First-principles data

Crystal  Space group  Case  Method  Remark  net magnetic moment μ [Bohr magnetons per atom]
Fe₃Co₂Zn₃  R3m, No. 160  at 3 GPa  r²SCAN  -  1.3
Mn₂PtAl₃  Pmmm, No. 47  spins parallel  LDA  -  0.5
TiTaV₂O₆  R3, No. 146  -  GGA-PBEsol  -  0.4
MoIrCo₆  P4/mmm, No. 123  -  GGA-PBEsol  doubtful  0.6